Calculated properties

1. hydroxylated monoclinic HfO2(-111) (2.3 terminal and 2.3 bridging OH per nm²) with OH replaced by Cl at 3.1 per nm², recoil ejection of HfCl2 from the surface, outward-normal kick to the whole HfCl2 group incl. shared ligands, 5 Hf-O and 3 Cl-Hf bonds to the surface, Hf 1.83 Å below the highest atom, 1.31 nm² cell, 0 K: r2SCAN molecular dynamics (remark: not checked against measurements) residual outward E_trans of escaped HfCl2O (est., E_recoil = 18.42 eV) 0.45 eV, residual outward E_trans of escaped HfCl2O (est., E_recoil = 21.85 eV) 3.05 eV, residual outward E_trans of escaped HfCl2O (est., E_recoil = 27.9 eV) 7.34 eV